Computed values

We ran HISS on the O-site F dopant in a-InGaZnO4 (3 K/ps quench) (at the oxygen site whose three bonds to indium measured 2.06, 2.09 and 2.10 Å before defect formation) (remark: a learned potential made the glass; not checked against measurements; one site in one model) and found that its transition level below conduction band (+1/-1) is -0.05 eV.